Simulation summary

compound & system & method & remark & result \\
\hline
near-interface Si-O bond (regular, non-defective) in SiO$_{2}$ on polar-face GaN & 1.3 Å into the amorphous SiO2 from interface 1, the Ga face, (0001), of GaN against SiO2, total charge 0, reaction: Si-O + NH3 → Si-NH2 + H-O & HISS & one path at one site in one model; not checked against measurements & reverse barrier 3.22 eV \\
amorphous Ta$_{2}$O$_{5}$ with a surface OH concentration of 4.7 per nm² & reaction O-H* + O-Zr(C5H5)(NMe2)2* → (O)2Zr(C5H5)(NMe2)* + HNMe2 (later ligand exchange; following O-H* + ZrCp(NMe2)3 → O-Zr(C5H5)(NMe2)2* + HNMe2; the grafted Zr is bonded to one O of the surface; one surface proton has also moved), surface cell area 1.27 nm² & ωB97M-V//r2SCAN+rVV10 & r2SCAN+rVV10 missed its lab check on barriers; a higher saddle may lie on the way; one patch of a glass that a learned potential made; the forward barrier counts from a state in which a bond has already changed; the saddle covers only a later part of the step; the saddle covers only part of the step; the saddle may be that of another motion; the starting surface has a lower form & reverse barrier (from the adsorbed products) 0.83 eV \\
germanium (100)-(2×1) with a single chlorine on each dimer atom & etch step (*Ge)2(*GeCl)GeCl + F(g) → (*Ge)2GeClF + *GeCl• (F• breaking the Ge-Ge dimer bond), surface unit cell of 1.28 nm² & RPBE//r2SCAN+rVV10 & r2SCAN+rVV10 missed its lab check on barriers; a barrierless path may exist; a lower path may exist; any barrier to the etchant's arrival is left out; its electronic state is in doubt; semilocal DFT tends to lower or remove radicals' barriers; the saddle covers only a later part of the step; the saddle covers only part of the step & reverse barrier 0.13 eV \\
hydroxylated h-La$_{2}$O$_{3}$(0001) with 10.0 OH/nm² & reaction O-Zr(NEtMe)3* + H2O → O-Zr(NEtMe)2(OH)* + HNEtMe (co-reactant's ligand exchange; following O-H* + Zr(NEtMe)4 → O-Zr(NEtMe)3* + HNEtMe; the grafted Zr is bonded to one O and one OH of the surface), surface cell area 1.20 nm² & ωB97M-V//r2SCAN+rVV10 & r2SCAN+rVV10 missed its lab check on barriers; a higher saddle may lie on the way; the barrier may be largely the molecule's release from another site; the saddle covers only a later part of the step; the saddle covers only part of the step & reverse barrier (from the adsorbed products) 0.71 eV \\
α-Al$_{2}$O$_{3}$(0001) hydroxylated to 15.3 bridging OH/nm² & reaction O-H* + (O)2SiH(NMe2)* → (O)3SiH* + HNMe2 (later ligand exchange; following O-H* + SiH(NMe2)3 → O-SiH(NMe2)2* + HNMe2 and then O-H* + O-SiH(NMe2)2* → (O)2SiH(NMe2)* + HNMe2; the grafted Si is bonded to two O of the surface), 1.37 nm² surface cell & RPBE//r2SCAN+rVV10 & r2SCAN+rVV10 missed its lab check on barriers; a higher saddle may lie on the way; the by-product is still bonded & reverse barrier (from the adsorbed products) 0.82 eV \\
an As dangling bond (backed by one As, one Ga and one In) near the interface of Al2O3 on As-terminated In0.5Ga0.5As(001) & 1.3 Å into the In0.5Ga0.5As from interface 1, the upper As-terminated (001) face of In0.5Ga0.5As against Al2O3, total charge 0, reaction: among the atoms of As• + HCl, a step that breaks Al-O and Cl-H and forms As-H, Al-Cl, O-Al, O-Al, Al-O and Al-Cl & DFT-r2SCAN & one path at one site in one model; a more direct path may be much lower; may include a change elsewhere in the stack; not checked against measurements & reverse barrier 2.12 eV \\
N dangling bond bonded to two Si, close to the interface of Si$_{3}$N$_{4}$ on polar Al$_{0.25}$Ga$_{0.75}$N faces & 2.4 Å into the amorphous Si3N4 from interface 2, the N face, (000-1), of Al0.25Ga0.75N against Si3N4, total charge 0, reaction: N-H + H′2 → N-H′ + HH′ & DFT-HSE06 & one path at one site in one model; an end point may not be fully relaxed; more than one step, with one saddle converged; the path dips below its end; not checked against measurements & reverse barrier 1.13 eV \\
β-Si$_{3}$N$_{4}$(0001) surface with 6.0 NH$_{2}$ and 6.0 NH groups per nm² & etch step (*N)SiF3 + HF(g) + HF(g) → *NH + HF(g) + SiF4(g) (HF breaking the last Si-N back bond, with a second HF as the proton's relay; once the site has reacted with 2 HF; the site also has a dative bond), surface unit cell of 1.50 nm² & rev-vdW-DF2//r2SCAN+rVV10 & r2SCAN+rVV10 missed its lab check on barriers; a higher saddle may lie on the way; a lower path may exist; the reference surface relaxed to a lower form; the saddle covers only a later part of the step; the saddle covers only part of the step & reverse barrier (from the adsorbed products) 2.34 eV \\
(0001) surface of LaF$_{3}$ & ligand transfer F* + MoO2Cl2 → Cl* + MoO2FCl, which hands Cl to a top La atom (originally bonded to 9 F), surface unit cell of 1.33 nm² & ωB97M-V//r2SCAN+rVV10 & r2SCAN+rVV10 missed its lab check on barriers; a higher saddle may lie on the way; a lower path may exist; other bonds change too & reverse barrier (from the adsorbed products) 0.21 eV \\
As DB (backed by 2 Ga) near the Al$_{2}$O$_{3}$/GaAs(001) interface (As-terminated GaAs) & 0.7 Å into the GaAs from interface 1, the upper As-terminated (001) face of GaAs against Al2O3, total charge -1, reaction: As-H + H in a bond of the channel → bare As + H2 & DFT-HSE06 & one path at one site in one model; the bonds that change differ from those named; the H2 is bound to the site; an end point may not be fully relaxed; more than one step, with one saddle converged; the path dips below its end; not checked against measurements & reverse barrier 0.53 eV \\
V_N defect in the interface region of HfO$_{2}$ on GaN(0001) & 1.5 Å into the GaN from interface 1, the Ga face, (0001), of GaN against HfO2, total charge +1, reaction: the N vacancy + H2 → 2 H on its cations & HISS & one path at one site in one model; a doubtful saddle; may include a change elsewhere in the stack; no saddle lies above both ends; more than one step, with one saddle converged; the path dips below its end; not checked against measurements & reverse barrier 2.11 eV \\
Ge-centred dangling bond with Si₂Ge back-bonds near the SiO$_{2}$/Si$_{0.5}$Ge$_{0.5}$(001) interface with Si$_{0.5}$Ge$_{0.5}$ at its own relaxed lattice constant & 1.4 Å into the Si0.5Ge0.5 from interface 1, total charge +1, reaction: Ge-H + H on an anion → bare Ge + H2 & DFT-HSE06 & one path at one site in one model; this method missed its lab check & reverse barrier 0.39 eV \\
near-interfacial O vacancy in the am-Al$_{2}$O$_{3}$/SnO(001) heterostructure & 2.7 Å into the amorphous Al2O3 from interface 1, total charge 0, reaction: the O vacancy + H2 → 2 H on its cations & RPBE & one path at one site in one model; the products have a lower arrangement; not checked against measurements & reverse barrier 1.31 eV; reaction energy (final less initial state) -0.75 eV \\
bare Co(0001) & reaction AlCl3 → AlCl2* + Cl* (dissociative adsorption), 0.84 nm² cell & r2SCAN+rVV10 & this method missed its lab check on barriers; a barrierless path may exist; a higher saddle may lie on the way; other bonds change too; the saddle covers only a later part of the step; the saddle covers only part of the step; the saddle may be that of another motion & reverse barrier 0.27 eV \\
defect-free O site near the interface of a-SiO$_{2}$ on the β-Ga$_{2}$O$_{3}$($\bar{2}$01) surface & 1.4 Å into the amorphous SiO2 from interface 1, total charge +1, reaction: among the atoms of O-H, a step that breaks Ga-O and O-H and forms O-H & DFT-r2SCAN & one path at one site in one model; a more direct path may be much lower; the products have a lower arrangement; not checked against measurements & reverse barrier 0.11 eV \\
AlN(0001)-(2×2):H with N adatoms & reaction Mg(C5H5)2(g) + H* → MgC5H5* + C5H6(g) (exchange with a surface group; the molecule's C atom bonds to the surface group's H atom, and the rest of the molecule stays on the surface) at a surface N adatom, surface cell area 1.00 nm² & ωB97M-V//r2SCAN+rVV10 & not checked against measurements; a higher saddle may lie on the way; the saddle covers only a later part of the step; the saddle covers only part of the step & reverse barrier (from the adsorbed products) 0.78 eV \\
rutile TiO$_{2}$(110) after chlorination to a terminal Cl density of 2.6/nm² and a bridging Cl density of 2.6/nm² & etch step *TiCl2 + *O + HF(g) + H2O(g) → *TiCl2-F + *O-H + H2O(g), where F is shared with Ti (HF splitting its H-F bond over TiCl2 and O, with H2O as the proton's relay), reactant geometry around one Ti of the site: r(Ti-O) = 1.83, 1.84, 1.96, 2.01 Å, r(Ti-Cl) = 2.47, 2.50 Å, in-plane cell area 1.15 nm² & RPBE//r2SCAN+rVV10 & not checked against measurements; a barrierless path may exist; a higher saddle may lie on the way; includes the strain of a crowded layer; other bonds change too; sensitive to the slab's thickness; the barrier may be largely the molecule's release from another site; the product isn't quite the equation's; the saddle covers only a later part of the step; the saddle covers only part of the step & reverse barrier (from the adsorbed products) 0.26 eV \\
otherwise adsorbate-free GaSb(110) surface & reaction AsH2* + H* → AsH* + H2(g) (elimination from an adsorbed fragment; the group's H leaves with the other site's H) at two bonded surface atoms (Ga-AsH2 and Sb-H), surface cell area 1.58 nm² & rev-vdW-DF2//r2SCAN+rVV10 & not checked against measurements; the path's product lies well above the lowest & reverse barrier (from the adsorbed products) 0.97 eV \\
bare (110) surface of rutile SnO$_{2}$ & etch step CCl4(g) → CCl3 (near the surface, with no covalent bond to it) + Cl (on 1 Sn), where the CCl3 is held as a cation (CCl4 breaking its C-Cl bond), 1.29 nm² supercell & rev-vdW-DF2//r2SCAN+rVV10 & not checked against measurements; sensitive to the slab's thickness; the product is barely a minimum & reverse barrier -0.02 eV \\
near-interfacial V_O in an amorphous Hf$_{0.5}$Zr$_{0.5}$O$_{2}$/SiO$_{2}$ bilayer, both layers amorphous & 1.2 Å into the amorphous Hf0.5Zr0.5O2 from interface 1, total charge 0, reaction: the O vacancy + H2 → 2 H on its cations & DFT-HSE06 & one path at one site in one model; may include a change elsewhere in the stack; not checked against measurements & reverse barrier 1.98 eV \\
V_O near the m-HfO$_{2}$(001)/a-SiO$_{2}$ interface & 6.0 Å into the amorphous SiO2 from interface 1, total charge 0, reaction: Si-Si + HCl → Si-Cl + H-Si & DFT-HSE06 & one path at one site in one model; not checked against measurements & reverse barrier 1.95 eV \\
fluorinated wurtzite ZnO(10-10), with 11.9 F per nm² & ligand transfer F* + Al(CH3)2(OCH3) → OCH3* + AlF(CH3)2, which hands OCH3 to a top Zn atom (originally bonded to 4 F and 1 O), 1.34 nm² cell & r2SCAN+rVV10 & this method missed its lab check on barriers; a higher saddle may lie on the way; a lower path may exist; other bonds change too; the surface is metastable, as it has a lower form & reverse barrier (from the adsorbed products) 1.28 eV; overall barrier (largest rise from any state to a later one, desorption included) 1.84 eV \\
near-interface O vacancy in the Al-doped HfO$_{2}$/SiO$_{2}$/Si(001) gate stack & 0.8 Å into the amorphous SiO2 from interface 2, the first interface of SiO2 with HfO2, total charge +1, reaction: among the atoms of Si-H-Si, a step that breaks Si-H, O-Si and Hf-O and forms Si-Si, O-Hf, O-Hf, O-H, O-Hf and O-Al & HISS & one path at one site in one model; a more direct path may be much lower; an end point may not be fully relaxed; may include a change elsewhere in the stack; the products have a lower arrangement; not checked against measurements & reverse barrier 1.64 eV \\
silicon (100)-(2×1) with a single chlorine on each dimer atom & etch step (*Si)2(*SiCl)SiCl + Cl(g) → (*Si)2SiCl2 + *SiCl• (Cl• breaking the Si-Si dimer bond; biaxially strained by -2%), surface unit cell of 1.14 nm² & HSE06-D3(BJ)//r2SCAN+rVV10 & this method missed its lab check on barriers; a barrierless path may exist; semilocal DFT tends to lower or remove radicals' barriers; the saddle may be that of another motion & reverse barrier 1.23 eV \\
regular near-interface C-C bond in SiO$_{2}$/polar-face 4H-SiC (model 4) & 1.1 Å into the 4H-SiC from interface 1, the Si face, (0001), of 4H-SiC against SiO2, total charge +1, reaction: among the atoms of C-H-C, a step that breaks C-H and forms C-C and O-H & HISS & one path at one site in one model; a more direct path may be much lower; the products have a lower arrangement; not checked against measurements & reverse barrier 1.20 eV \\
2×1-reconstructed Si$_{0.5}$Ge$_{0.5}$(100) surface, one F per dimer atom & etch step F(g) → F (on its neighbour Si), with the surface's Si-Si parted (the first reaction of F• near the Ge-Si back bond of (*Ge)(*Si)(*SiF)GeF), near the site: one Si atom starts bonded to Si at 2.34, Si at 2.37, Si at 2.37, Ge at 2.40 Å, 1.22 nm² cell & RPBE//r2SCAN+rVV10 & r2SCAN+rVV10 missed its lab check on barriers; a barrierless path may exist; a lower path may exist; another bond may react more easily; one random arrangement of the alloy; semilocal DFT tends to lower or remove radicals' barriers; the etchant has already bound at the start; the saddle covers only part of the step; the saddle may be that of another motion & reverse barrier 0.39 eV \\
a Ge dangling bond (backed by three Si) near the interface of SiO2 on relaxed Si0.75Ge0.25(001) & 0.5 Å into the Si0.75Ge0.25 from interface 2, total charge 0, reaction: Ge• + HF → Ge-F + H & DFT-HSE06 & one path at one site in one model; the released atom ends up bonded, not free; the products have a lower arrangement; not checked against measurements & reverse barrier 1.26 eV; reaction energy (final less initial state) 0.06 eV \\
regular Ge-Ge bond near the nitrided GeO$_{2}$/Ge(001) interface & 1.1 Å into the Ge from interface 2, total charge 0, reaction: among the atoms of Ge-Ge + NH3, a step that breaks Ge-N, Ge-Ge and N-H and forms Ge-H, Ge-H, Ge-O and Ge-N & DFT-HSE06 & one path at one site in one model; a more direct path may be much lower; an end point may not be fully relaxed; more than one step, with one saddle converged; not checked against measurements & reverse barrier 0.95 eV \\
unpassivated W(110) surface & reaction CoCp2 → Co(C5H5)* + C5H5* (dissociative adsorption), surface cell area 1.13 nm² & r2SCAN+rVV10 & this method missed its lab check on barriers; a higher saddle may lie on the way; the saddle covers only a later part of the step; the saddle covers only part of the step & reverse barrier 2.66 eV \\
otherwise adsorbate-free In$_{0.25}$Ga$_{0.75}$N(10$\bar{1}$0) surface & reaction NH3(g) + CH3* → NH2* + CH4(g) (exchange with a surface group; the molecule's H atom bonds to the surface group's C atom, and the rest of the molecule stays on the surface) at a surface Ga atom, neighbouring N atom carrying H, lateral cell area 1.39 nm² & r2SCAN+rVV10 & not checked against measurements; a higher saddle may lie on the way; one random arrangement of the alloy; the barrier may be largely the molecule's release from another site; the saddle covers only a later part of the step; the saddle covers only part of the step & reverse barrier (from the adsorbed products) 0.60 eV \\
fluorinated bixbyite In$_{2}$O$_{3}$(111), F areal density 3.4 × 10¹⁴ cm⁻² & ligand transfer F* + Ga(NMe2)3 → NMe2* + GaF(NMe2)2, which hands NMe2 to a top In atom (originally bonded to 3 O and 3 F), surface unit cell of 1.78 nm² & rev-vdW-DF2//r2SCAN+rVV10 & r2SCAN+rVV10 missed its lab check on barriers; a higher saddle may lie on the way; its electronic state is in doubt & reverse barrier (from the adsorbed products) 0.43 eV \\
an N vacancy near the interface of SiO2 on the polar faces of Al0.25Ga0.75N & 3.9 Å into the Al0.25Ga0.75N from interface 1, the metal face, (0001), of Al0.25Ga0.75N against SiO2, total charge +1, reaction: the N vacancy + H2 → 2 H on its cations & DFT-HSE06 & one path at one site in one model; the H2 is bound to the site; an end point may not be fully relaxed; more than one step, with one saddle converged; the path dips below its end; not checked against measurements & reverse barrier 1.66 eV \\